- LiMg$_3$VSi$_3$P$_8$ (space group P$\bar{4}$): DFT (r2SCAN) heat of formation -0.45 eV atom⁻¹
- ScMnCo (space group P4$_1$22): DFT (r2SCAN) modulus of elasticity in shear 42 GPa, Young's modulus E 111 GPa